Computed values

Calculations on one Ne atom in amorphous GeS2 (at one cell's bottleneck, in a ring of 9 Ge and 8 S atoms, centred 2.4 Å from the nearest atom of the undisturbed glass, closest contact Ne to S 2.84 Å) with r2SCAN+rVV10 (remark: a learned potential made the glass; the top is approximate, as no saddle converged) yield a jump distance of 4.4 angstrom, a max net atomic shift over the hop (glass atoms only) of 0.3 angstrom, a ΔE‡ for that one hop from the shallower to the deeper site (coarser settings) of 0.11 eV and a diffusion barrier of that individual hop from its more stable site, with coarser settings of 0.34 eV.
With rev-vdW-DF2, we obtain for an ordered monolayer of the thiol C6H6S (R-SH → RS* + ½ H2, R = phenyl) on bare ZrN(100) surface (remark: this kind of calculation missed its lab check) an energetically most favorable coverage on a per-molecule basis (out of 3.18, 3.82 and 4.77) of 3.18 molecules/nm².
Calculations on the etch step (*O)3SiF + HF(g) → (*O)2SiF2 + *OH (HF breaking the Si-O back bond) on SiO2 (amorphous, F coverage 4.1 nm⁻²) (1.45 nm² slab cell, reaction at the Si with starting bonds of 1.56 Å to F and 1.61, 1.62 and 1.64 Å to O, of which the 1.64 Å one is cleaved) with r2SCAN+rVV10 (remark: not checked against measurements; one patch of a glass that a learned potential made; one site of one small amorphous model; the surface is metastable, as it has a lower form) yield an adsorption energy E_ads before reaction (negative = exothermic) of -0.33 eV, a relative energy of the product (separated reactants = 0) of -1.23 eV and a relative energy of the product at the best site found (separated reactants as zero) of -1.33 eV.
With r2SCAN+rVV10//rev-vdW-DF2, we obtain for CH2CCHCCH adsorbed on Sc/Si-terminated ScSi(010) (axes c < a < b) (remark: the same calculation in rev-vdW-DF2 missed its lab check) an adsorption energy (negative values indicate binding) of -3.81 eV and a formation energy relative to CH4(g) and H2(g) of 6.52 eV.
With PBEsol ΔSCF on r2SCAN+rVV10 geometries, we obtain for a C atom (in C2H6N; bonded to 3 H and N; one of 2 alike) of the adsorbed product of the step ZrCp(NMe2)3 → Zr(C5H5)(NMe2)2* + NMe2* on bare monoclinic HfO2(-111) (coverage 0.76 per nm²) (remark: its lab check passed, but had no case like this; the product may have lower forms) a binding energy Eb of the carbon 1s level with respect to the vacuum level of the surface without adsorbates (calibrated to one measured line) of 290.30 eV.
Calculations on a N3≡Ga• dangling bond near the HfO2/GaN(0001) interface (0.7 Å into the GaN from interface 1, the Ga face, (0001), of GaN against HfO2, total charge 0, reaction: Ga-H + HF → Ga-F + H2) with DFT-HSE06 (remark: one path at one site in one model; not checked against measurements) yield an IS energy vs. isolated neutral passivated site + HF(g) of 0.16 eV, a TS energy vs. isolated neutral passivated site + HF(g) of 0.75 eV, an E_final − [E(isolated neutral passivated site) + E(HF, gas)] of -0.31 eV and a reaction energy for infinitely separated reactants and products of -0.87 eV.
Calculations on the ligand transfer F* + SiFCl3 → Cl* + SiF2Cl2, which hands Cl to a top Zr atom (originally bonded to 6 F) on (100)-oriented β-ZrF4 surface (1.54 nm² surface cell) with RPBE//r2SCAN+rVV10 (remark: not checked against measurements) yield an E_ads before reaction (negative = bound) of 0.43 eV, an energy of the adsorbed products relative to the separated reactants, before desorption of 0.66 eV and a net reaction energy including product desorption, relative to the separated reactants, for the lowest-energy surface form found of -0.09 eV.
With DD-r2SCAN, we obtain for an arsenic atom occupying an oxygen lattice site in m-O2Zr (O site with 3 Zr ligands, mean bond length 2.09 Å, net spin moment 0 μB when the charge is +1 and 1 μB when it is 0, metastable geometry at charge +1) (remark: it has rearranged away from the named sites; one charge is never the lowest (negative U)) a configuration coordinate displacement ΔQ for the +1/0 transition of 4.96 amu^½ Å and a ΔR_max between charge states +1 and 0 of 0.48 angstrom.
With harmonic transition-state theory on RPBE//rev-vdW-DF2, we obtain for the reaction Hf(NH3)CpCl* → Hf(NH3)(Cp)* + Cl* on Hf/N-terminated HfN(100) (remark: a lower minimum than the products' lies just after the saddle) a log10 of the reverse rate coefficient in s⁻¹ per surface site at 300 °C, for unit coverages of the reacting species of 8.2.
With ωB97M-V//ωB97X-D3(BJ), we obtain for gaseous Mo(CH3CH(CH3)O)Br3 a spin multiplicity of the ground state of 3.
Calculations on the breaking of the Si-N bond by H2PO4⁻(aq) in SiN_x modeled as the cluster SiH(OH)2-NHSiH3 (with 3 extra explicit water molecules and 1 M etchant, via an associative route) with PBE0-D3(BJ)/SMD//B3LYP-D4 (remark: this method missed its lab check; the change with temperature is unreliable; ωB97M-V's Si-N barriers are far below those from measured etch rates) yield a lg(k/s⁻¹) per bond from Eyring theory at 80 °C and c(etchant) = 1 mol/L of 2.9 and a lg(k/s⁻¹) per bond from Eyring theory at 160 °C and c(etchant) = 1 mol/L of 2.8.
Calculations on Si on C's site next to interstitial C in 4H-SiC (P63mc) (4H polytype, charge +1, spin 1/2, on the quasi-cubic site of C, about Cs symmetry, nucleus: C with 4 Si at 1.85 to 1.89 Å, 3.97 Å from the atom with the most spin, mean of 2 alike) with DFT-HSE06 (remark: this charge is never the stable one) yield an A(¹³C) principal value (smallest in magnitude) of 7.95 MHz, an intermediate-magnitude principal value of the ¹³C hyperfine tensor of 8.05 MHz, a principal ¹³C hyperfine coupling constant of largest magnitude of 12.6 MHz and a core-polarization contribution to the ¹³C isotropic hyperfine coupling constant of -1.28 MHz.
Calculations on gaseous PHCl2 (name: dichlorophosphine) with binary-encounter-Bethe (BEB) theory on G0W0 levels//ωB97X-D3(BJ) (remark: not checked against measurements) yield an electron-impact total ionization cross section (TICS) at 100 eV of 10.1 Å², an electron-impact total ionization cross section (TICS) at 200 eV of 7.68 Å², an electron-impact total ionization cross section (TICS) at 500 eV of 4.33 Å² and an electron-impact total ionization cross section (TICS) at 1000 eV of 2.58 Å².
With ωB97M-V//ωB97X-D3(BJ), we obtain for the gas-phase dissociative electron attachment e⁻ + AsMe2(NiPr2) → AsMe2 + NiPr2⁻ (remark: not checked against measurements) a thermochemical onset at 0 K of 1.62 eV.
Calculations on the reaction Al(py)* + 3 F* → Al vacancy + AlF3(py)(g) (py = pyridine) at a top Al atom (originally bonded to 5 F) on amorphous AlF3 (1.39 nm² cell) with ωB97M-V//r2SCAN+rVV10 (remark: not checked against measurements; one site of one small amorphous model) yield an energy change on desorption of the etch product of 3.58 eV.
With RPBE on rescaled r2SCAN geometries, we obtain for a free-standing [001] nanowire (d = 0.48 nm) of NW2 (No. 141) (longitudinal transport at 300 K, one 12-atom W8N4 unit per period) (remark: not checked against measurements; functionals differ widely on its moments) a ballistic conductance at E − EF = -0.2 eV of 0.185 G₀, a ballistic conductance at E − EF = -0.1 eV of 0.582 G₀, a ballistic conductance at E − EF = +0.1 eV of 1.78 G₀ and a ballistic conductance at E − EF = +0.2 eV of 1.27 G₀.